According to r²SCAN+U, SrNiCoF6 (space group P-31c) (300 K) has a κ_L of 3.8 W/(m·K), an isotopically pure lattice thermal conductivity of 3.8 W/(m·K), a phonon thermal conductivity κ_ph in grains of size 100 nm of 3.0 W/(m·K), a lattice thermal diffusivity α_L of 1.5 mm²/s, a constant-volume heat capacity of 2.55 MJ/(m³ K) and a heat-capacity-weighted anharmonic phonon linewidth as a percentage of frequency of 2.9.
According to r²SCAN+SOC, holes in stannite Cu2HgSnSe4 (space group I-42m) (remark: The undoped crystal's own electrons and holes change the coefficient by 10 μV/K or more up to 10¹⁹ per cm³ at 300 K, up to 10²⁰ at 600 K and up to 10²⁰ at 900 K, and the second set's often at heavier doping and lower temperature too. Those values, of which some even have their sign reversed, hang on the gap, and on giving electrons and holes the same relaxation time. r2SCAN can close a real gap) has a S (900 K, doping 1e+18 cm⁻³) of -71 μV K⁻¹, a S (900 K, doping 1e+19 cm⁻³) of -56 μV K⁻¹, a S (900 K, doping 1e+20 cm⁻³) of 98 μV K⁻¹ and a S (900 K, doping 1e+21 cm⁻³) of 145 μV K⁻¹.
According to r2SCAN, Ba2TaO4 (space group I4/mmm) has a dimensionless electron–phonon coupling (EPC) strength λ of 0.37, a share of the total EPC constant due to the three lowest-frequency phonon branches of 13 %, a SC transition temperature (Tc) of 0.20 K, a T_c^aniso of 0.26 K, a critical temperature T_c estimated with McMillan's equation of 0.25 K and an Allen–Dynes T_c of 0.25 K.
According to r2SCAN, L12 Ni3Ge (600 K) has a size of cubic forces relative to harmonic forces in per cent for classical thermal motion of 23, a four-phonon percentage of the total scattering rate of heat-carrying phonons of 21 and a percent of lattice heat conduction due to interband phonon tunneling of 7.
According to r2SCAN, CuGaCr4S8 (space group F-43m) has an rms atomic displacement of copper per Cartesian direction at 0 K of 0.048 Å, an rms atomic displacement of gallium per Cartesian direction at 0 K of 0.040 Å, an rms atomic displacement of chromium per Cartesian direction at 0 K of 0.041 Å and an rms atomic displacement of sulfur per Cartesian direction at 0 K of 0.047 Å.
At the r²SCAN+SOC level, holes in langasite-type Sr3Ga3TaSi2O14 (remark: The holes are so heavy that they may hop rather than move in bands, which the calculation assumes) shows a S (900 K, doping 1e+18 cm⁻³) of 836 μV K⁻¹, a S (900 K, doping 1e+19 cm⁻³) of 638 μV K⁻¹, a S (900 K, doping 1e+20 cm⁻³) of 440 μV K⁻¹ and a S (900 K, doping 1e+21 cm⁻³) of 242 μV K⁻¹.
According to r²SCAN+rVV10 and r²SCAN, InAsS4 (space group I-4) has an electron Fröhlich parameter α_e of 1.53, an E_b (electron polaron) of 41 meV, a polaronic electron mass of 1.1 m0, a hole Fröhlich coupling constant of 1.65, a polaron binding energy E_p (holes) of 44 meV and an effective mass of the hole polaron of 1.3 m0.
At the r²SCAN+rVV10 level, TaTe4 (space group P4/ncc) (600 K) shows a phonon frequency at 50% of cumulative κ_lat (grain size 100 nm) of 34 cm^-1 and a phonon frequency at 90% of cumulative κ_lat (grain size 100 nm) of 71 cm^-1.
According to r2SCAN, Lu3Al5O12 (space group Ia-3d) has an electron Fröhlich parameter α_e of 2.93, an E_b (electron polaron) of 220 meV, a polaronic electron mass of 1.8 m0 and a mean longitudinal optical phonon energy of 72 meV.
According to r2SCAN, Cu2HgSiSe2S2 (space group Fmm2) has an average on-site force constant of Cu of 59 N/m, an average on-site force constant of Hg of 66 N/m, an average on-site force constant of Si of 243 N/m, an average on-site force constant of Se of 147 N/m and an average on-site force constant of S of 150 N/m.
According to HSE06+SOC, holes in LiSr3TaO6 (space group R-3c) has a maximum PF/τ at room temperature of 15 ×10¹⁰ W/(m K² s), a maximum PF/τ at 600 K of 23 ×10¹⁰ W/(m K² s) and a maximum PF/τ at 900 K of 24 ×10¹⁰ W/(m K² s).
According to r²SCAN+rVV10, Sr2MgBiSb (space group Cmc21) has a frequency of the highest phonon mode of 265 cm^-1, an ω_LO,max at Γ of 257 cm^-1, an average phonon wavenumber of 116 cm^-1, a Debye characteristic temperature from the first moment of the phonon spectrum of 223 K, a max. phononic bandgap width of 23 cm^-1 and an energy of zero-point lattice vibrations of 21.7 meV per atom.
According to HSE06+SOC, holes in CdAlCl4 (space group P-1) (remark: The holes are so heavy that they may hop rather than move in bands, which the calculation assumes) has a S (300 K, doping 1e+18 cm⁻³) of 747 μV K⁻¹, a S (300 K, doping 1e+19 cm⁻³) of 548 μV K⁻¹, a S (300 K, doping 1e+20 cm⁻³) of 351 μV K⁻¹ and a S (300 K, doping 1e+21 cm⁻³) of 154 μV K⁻¹.
According to r2SCAN, MoAl4 (space group Cm) has a centroid of the Mo-projected phonon DOS of 204 cm^-1 and a centroid of the Al-projected phonon DOS of 264 cm^-1.
Experiment gives CaCl2 (Pnnm) a refractive index of 1.52 (at 589 nm, 298 K). At the r²SCAN and r²SCAN+rVV10 level, CaCl2 (space group P42/mnm) (remark: has imaginary modes) shows an ε_inf of 2.66, an index of refraction of 1.63, a linear birefringence of 0.025, a reflectivity below the band gap of 0.058, an electronic polarizability volume of 7.15 Å³ per formula unit and a largest ω_LO among the polar modes of 327 cm^-1.
At the r2SCAN level, alpha-OsP4 (space group P21/c) shows a position of the strongest infrared absorption band of 235 cm^-1, an I_IR of the strongest band of 297 km/mol, a sum of IR intensities of 1334 km/mol and a largest ω_LO among the polar modes of 523 cm^-1.